First-principles data

Compound & Symmetry & System & experimental value & Method & Remark & Result \\
\hline
L11 NiCu (11$\bar{2}$0) surface & - & 8.6 Å film & - & DFT-PBEsol & - & work function 4.62 eV \\
HfZrTiS6 & R3, No. 146 & freestanding sheet, 2-layer stack & - & r²SCAN+D3(BJ) & - & ionization energy 6.53 eV \\
ordered ZnS$_{0.75}$Se$_{0.25}$ (11$\bar{2}$0) surface & P3m1 & 7.6 Å film & - & PBE+D3 & doubtful: it includes the strain energy of another functional's geometry & surface energy 0.60 J/m2 \\
BiSbI$_{6}$ & - & two-dimensional crystal & - & DFT-PBEsol & - & ionization energy 6.22 eV \\
Zr$_{2}$CoNiIn & Cmmm & - & - & DFT-PBE & - & formation energy -0.45 eV/atom \\
Li$_{2}$NbBiO$_{6}$ (11$\bar{2}$0) surface & R$\bar{3}$ & 5.2 Å film & - & DFT-PBEsol & - & surface energy 0.89 J/m2 \\
BiSbI$_{2}$Br$_{4}$ & - & two-dimensional crystal & - & DFT-HSE06 & doubtful: it includes the strain energy of another functional's geometry & energy of mixing from BiSbI6 and BiSbBr6 as such sheets 1.151 meV/atom \\
rock-salt RbCl & Fm-3m & (001) surface, 13.4 Å film & bulk RbCl (Fm-3m): band gap 8.3 eV & HSE06@PBE & - & computed band gap 6.01 eV \\
ordered Hf$_{0.5}$Zr$_{0.5}$C & P4/mmm & phosphorus replacing carbon (P$_{C}$) (next to 2 Hf and 4 Zr), 1 in 16 & - & DFT-r2SCAN & - & density of states within about 0.4 eV of the Fermi level 0.140 states/eV per atom \\
PtPdSi & Amm2 & neutral silicon monovacancy (V$_{Si}$) (next to 5 Pd and 4 Pt), 36-atom cell & - & r²SCAN+rVV10 & - & density of states within about 0.4 eV of the Fermi level 0.295 states/eV per atom \\
BaCaCd4Sb4 & P2/m & - & - & DFT-PBE & - & density of states within about 0.4 eV of the Fermi level 0.054 states/eV per atom \\
ordered Ga$_{0.5}$Al$_{0.5}$BN$_{2}$ (11$\bar{2}$0) surface & P3m1 & 5.8 Å film & - & optB88-vdW & doubtful: it includes the strain energy of another functional's geometry & surface energy 0.55 J/m2 \\
PdNiSi$_{2}$ (010) surface & Pmn2$_{1}$ & 5.4 Å film & - & DFT-PBEsol & - & density of states within about 0.2 eV of the Fermi level 0.685 states/eV per atom \\
L12 Pt3Zn & Pm-3m & (111) surface, 6.7 Å film & - & DFT-PBEsol & - & work function 5.34 eV \\
ordered Sn$_{0.25}$Ge$_{0.25}$Si$_{0.5}$O$_{2}$ & Imm2 & - & - & DFT-r2SCAN & - & hole mass (harmonic mean over directions) 1.351 m_e \\
TaNb$_{2}$C$_{3}$ (001) surface & I4/mmm & 13.5 Å film & - & DFT-r2SCAN & doubtful: it includes the strain energy of another functional's geometry & surface energy 1.50 J/m2 \\